Within r²SCAN shifted to the HSE06 gap, CoAsTe [P2_13] is found to have a static refractive index n(0) of 4.62, a high-frequency dielectric constant ε_∞ of 21.4, a real refractive index (589 nm) of 5.83, an absorption threshold for vertical transitions at α = 1 μm⁻¹ of 1.20 eV, a computed E_onset − E_g of 0.16 eV and an absorption threshold for vertical transitions at α = 10 μm⁻¹ of 1.59 eV.
NaUBr5 (sodium uranium bromide) [C2/c] was studied in DFT-HSE06, where its computed band gap equals 3.20 eV.
Hf3O3N2 [Cm] was studied in DFT-r2SCAN, where its second-order elastic constant C11 equals 331 GPa, its second-order elastic constant C12 equals 155 GPa, its second-order elastic constant C13 equals 108 GPa, its second-order elastic constant C22 equals 342 GPa, its second-order elastic constant C23 equals 129 GPa and its second-order elastic constant C33 equals 337 GPa.
Within DFT-r2SCAN, intermetallic Ba5Rh2Au2 [Cmce] is found to have a rhodium electric field gradient (V_zz) of -3.53 ×10²¹ V/m² and a Rh-site field-gradient asymmetry parameter of 0.46.